First-principles data

Calculations on C on O's site near the interface of amorphous SiO₂ on amorphous InGaZnO₄ (model 2) (at a depth of 3.4 Å in amorphous InGaZnO₄ from interface 2) with TASK (remark: one site in one model; a metastable level in HSE06; the glass itself may hold the carrier; the defect moves or rebonds away from this site; includes a wider rearrangement of the stack; an unsure charge correction; its depth differs with its charge; the same calculation in HSE06 missed its lab check) yield a thermodynamic charge-state transition energy (+5/+4) measured from the valence band top of amorphous InGaZnO₄ of 0.25 eV.